Computed values

According to TASK, a freestanding sheet of PbAt2 (two layers, turned 180°, At over Pb) has a computed minimum direct energy gap of 3.197 eV.
At the r²SCAN+D3(BJ) level, a freestanding sheet of Po3Bi2 (two layers, turned 180°, Po over a deeper Po) shows a computed minimum direct energy gap of 0.564 eV.